compound & space group & system & method & remark & result \\
\hline
AlMeCl2 adsorbed on amorphous SiO2 with 4.1 OH per nm² & - & molecularly adsorbed at 0.69 per nm² & r2SCAN+rVV10 & one small patch, and a learned potential made the glass; the surface is metastable, as it has a lower form & shortest bond from adsorbate Al to surface O 1.87 Å; shortest H-bond distance r(H···Cl), surface O-H donor 2.28 Å; largest Δd(Al-Cl) on adsorption 0.096 Å; largest Δd(Al-C) on adsorption 0.005 Å; largest Δd(C-H) on adsorption 0.003 Å \\
reaction SiCl* + H* → HCl* + Si* on Si-terminated C54-TiSi2(111) & - & - & RPBE//rev-vdW-DF2 & not checked against measurements; the surface itself rearranges & ΔE$_r$ (each adsorbed species calculated separately) 0.86 eV \\
transition state of the gas-phase reaction MoOF4 + Si(OOH)(OSiH3)3 → MoO(OOSi(OSiH3)3)F3 + HF & - & singlet path; second reactant: a molecular model of a hydroperoxide; surface modeled: silica & ωB97X-D3(BJ) & another of the model's groups binds in the highest saddle, which may lie too low & breaking Mo–F bond length 2.20 Å; Mayer bond order of the breaking Mo–F bond 0.39; breaking H–O bond length 1.18 Å; Mayer bond order of the breaking H–O bond 0.52; incipient Mo–O bond distance 2.19 Å; forming-bond Mo-O Mayer BO 0.48 \\
gas-phase dissociative electron attachment e⁻ + SnCl3(NEtMe) → SnCl2(NEtMe)⁻ + Cl & - & - & r2SCAN-D4//ωB97X-D3(BJ) & not checked against measurements & 0 K thermochemical threshold energy 0.25 eV \\
InAuLa & P-62m & DFT-r2SCAN optimised crystal structure & DFT-HSE06 & - & (ρ₀λ)_a, constant mean free path 42.3 ×10⁻¹⁶ Ω m²; ρλ along the c axis at constant λ 15.4 ×10⁻¹⁶ Ω m²; resistivity times electron mean free path (same λ for all states, from the directional mean of the conductivity) 26.8 ×10⁻¹⁶ Ω m² \\
3-layer stack of MoSi2N4 in AbBcBbA BcCaCcB CaAbAaC stacking & - & stacking sequence read from the bottom up, capital letters denote anions & DFT (LDA) & not checked against measurements & lattice constant (fixed at the monolayer value) 2.878 Å; electrostatic potential step Δφ across the slab (vacuum above minus below) 272.4 mV; perpendicular 2D polarization P$_⊥$ (positive from bottom to top) 2.412 pC/m \\
amorphous oxide with a metal composition of In:Ga:Zn = 1:1:2 & - & Ga atom (bonded to 4 O at 1.82 to 1.91 Å), non-defective cell, melt-quench realization 4 & r2SCAN with semicore states & such values missed their lab check; a learned potential made the glass & C_Q (e²qQ/h) of ⁷¹Ga 20.7 MHz \\
dissociation of AsCl⁺ into As and Cl⁺ in the gas phase & - & - & ωB97M-V//ωB97X-D3(BJ) & not checked against measurements & 0 K dissociation energy 7.29 eV \\
NH$_3$ on the (111) surface of molybdenum & - & - & rev-vdW-DF2 & this method missed its lab check & E$_{ads}$ (negative if bound) -1.09 eV \\
Si$_3$N$_4$(0001) (β phase, NH$_2$: 6.0 nm⁻², NH: 6.0 nm⁻²) & - & surface N atom (bonded to H and Si, and to Si of the adsorbate; donating an H bond to N; level with the adsorbate-free surface's top heavy atom) beside the adsorbed product of the step N-H* + Si(nPr)Cl3 → N-Si(nPr)Cl2* + HCl, θ = 0.67 nm⁻² & r2SCAN ΔSCF on r2SCAN+rVV10 geometries & its lab check passed, but had no case like this; the product may have lower forms & N 1s core-level binding energy (CLBE, from the surface's pre-adsorption vacuum level, aligned to one measured peak) 401.53 eV; N 1s chemical shift referenced to the substrate's own N 1s line 1.11 eV; N 1s XPS shift due to initial-state effects, measured from the substrate's own peak 0.76 eV; core-hole screening contribution to the N 1s BE shift relative to the substrate signal 0.35 eV \\
*CH$_2$CHCH$_2$ → *CH$_2$CCH$_2$ + *H over Ir(111) & - & - & rev-vdW-DF2 & this method missed its lab check & reaction barrier measured from the adsorbed reactant 0.40 eV \\
HfZrO4 & Pc & Mn on Hf's site, net spin 4 μB at charge -1 and 5 μB at charge -2 & HSE06 + one-dimensional multiphonon theory & from an extrapolated curve; such values missed their lab check badly, and real capture can be far faster & electron trapping cross-section at 300 K, direct multiphonon mechanism, trap charge -1 before capture 1e-20 cm²; electron trapping cross-section at 150 K, direct multiphonon mechanism, trap charge -1 before capture 6.4e-22 cm²; electron trapping cross-section at 450 K, direct multiphonon mechanism, trap charge -1 before capture 7.5e-20 cm²; C$_n$ (300 K, direct multiphonon capture, defect charge q = -1 before capture) 8.9e-14 cm³/s; activation energy of the electron capture cross-section near 300 K, charge state -1 0.12 eV \\
ZrO$_2$ & P4$_2$/nmc & Hf incorporated on the Zr sublattice ($\mathrm{Hf_{Zr}}$), atoms exchanged with reservoirs of the pure elements & rev-vdW-DF2 with HSE06 band edges & not checked against measurements & midgap formation energy -0.06 eV; q minimizing the formation energy E$_f$(q) at E$_F$ = E$_g$/2 above the VBM 0.00 e \\
m-HfO$_2$ & - & P incorporated on the Hf sublattice ($\mathrm{P_{Hf}}$), total magnetic moment 1 μB for q = 0 and 0 μB for q = -1 & HISS & one charge is never the lowest (negative U); the host also self-traps holes; such values missed their lab check & FWHM at 0 K of the luminescence from hole capture by a centre of charge -1 0.61 eV \\
TiN(111) with θ(O) = 1 at the next N sites and θ(H) = 1/3 on top of the O & - & tricarbonyl(trimethylenemethane)ruthenium adsorbed on a full inhibitor layer of trimethoxy(propyl)silane (bound by Si(nPr)(OMe)3 + H* → SiC5H13O2* + CH4O; 1.8 per nm²), less one molecule per cell,, A = 1.62 nm² per cell & optB88-vdW//r2SCAN+rVV10 & not checked against measurements & adsorption energy for molecular (undissociated) adsorption, negative if favourable -0.99 eV \\
amorphous InGaZnO4 of low density (5.53 g/cm³) & - & O atom (of a hydroxyl; neighbours Ga at 1.87 Å (which has 4 O), In at 2.22 Å (6 O); H at 0.980 Å; 0.98 Å from the defect) at interstitial H (charge +1; as a hydroxyl; nearest metals Ga at 2.4 Å, In at 2.7 Å, Ga at 2.8 Å, Zn at 2.9 Å and Ga at 2.9 Å) & r2SCAN ΔSCF & a learned potential made the glass; without the cell's charged background, about 0.2 eV higher per unit of positive charge & O 1s XPS binding energy shift vs. the mean over O atoms in the defect-free film 1.75 eV \\
AlN (wurtzite), B content 25% of cation sites & - & zero stress, single Al$_{36}$B$_{12}$N$_{48}$ SQS, monodomain state & DFT-r2SCAN & the same calculation in r2SCAN+rVV10 missed its lab check & d$_{33}$ 3.5 pm/V; d$_{31}$ -1.7 pm/V; d$_{15}$ -0.9 pm/V; substrate-clamped piezoelectric response d33,f along c 2.47 pm/V \\
the reaction Al(Me-amd)* → Al* + Me-amd* on Ru(10-11) & - & Me-amd: N,N'-dimethylacetamidinate & RPBE//rev-vdW-DF2 & this method puts whole depositions too far uphill & ΔE$_r$ (each adsorbed species calculated separately) -0.15 eV \\
NiSi2 & Fm-3m & - & PBEsol on rescaled r2SCAN geometries & not checked against measurements & area-normalized bulk ballistic conductance G$_{bal}$/A along [10-1] at 300 K 0.584 ×10¹⁵ S/m² \\
AlCu & C2/m & F interstitial ($\mathrm{F_{i}}$), β = 125° & RPBE & not checked against measurements & relative formation energy of F (most stable site = 0) under extreme Cu-rich conditions, at which a native defect forms at no energy cost 0.19 eV; relative formation energy of F (most stable site = 0) under extreme Al-rich conditions, at which a native defect forms at no energy cost 0.59 eV; defect formation energy relative to the lowest-energy F site, with chemical potentials halfway between their extremes 0.39 eV \\
amorphous In-Ga-Zn oxide (In:Ga:Zn = 4:2:3) & - & Ga atom (bonded to 4 O; 3.03 Å from the defect) at an O vacancy holding two H (charge 0; as two H on metals; the missing O was bonded to 3 In; nearest metals In at 2.0 Å, In at 2.2 Å, In at 2.3 Å, Ga at 3.0 Å and Zn at 3.1 Å) & DFT-r2SCAN & not checked against measurements; a learned potential made the glass; with the core hole its sign may differ & initial-state gallium 1s core-electron binding energy minus its mean value in the film without defects -0.49 eV; initial-state Ga 1s core-level binding energy shift relative to the same atom in the defect-free structure 0.04 eV \\
the gas-phase dissociative electron attachment e⁻ + Mo(NtBu)(NMe2)2 → Mo(NtBu)(NMe2)⁻ + NMe2 & - & - & B2GP-PLYP-D3(BJ)//ωB97X-D3(BJ) & not checked against measurements; a ground state's spin is unsure; spin-contaminated & 0 K thermochemical threshold energy 2.69 eV \\
clean Si(001)-2×1, calculated in a cell of four dimers & - & neutral Sn atom on Si's site, A = 1.18 nm² per surface cell & rev-vdW-DF2//r2SCAN+rVV10 & r2SCAN+rVV10 missed its lab check & segregation energy from the ninth to the top atomic layer, negative if favourable -1.07 eV; segregation energy from the ninth to the second atomic layer, negative if favourable -0.34 eV; ΔE(9→3) between dimer rows, negative when favorable -0.33 eV; segregation energy from the ninth to the third atomic layer (under a dimer row), negative if favourable -0.15 eV; E$_{seg}$(9→4), inter-row site, negative = favourable -0.22 eV; segregation energy to the 4th atomic layer from the 9th, under a dimer row (negative = energetically favored) 0.11 eV \\
reaction HI* → H* + I* on Si-terminated HfSi(210) (axes b < c < a) & - & - & harmonic transition-state theory on r2SCAN+rVV10//rev-vdW-DF2 & the same calculation in rev-vdW-DF2 missed its lab check on barriers; the saddle is mainly another motion than the bond's breaking & 200 °C forward rate constant, log10(k/s⁻¹) 12.1; 300 °C forward rate constant, log10(k/s⁻¹) 12.3; 400 °C forward rate constant, log10(k/s⁻¹) 12.4; log₁₀(k_−1/s⁻¹), reverse step, per site with θ = 1 for each reacting adsorbate, T = 300 °C 0.6; log10 of the reactive sticking probability at 300 °C 0.0 \\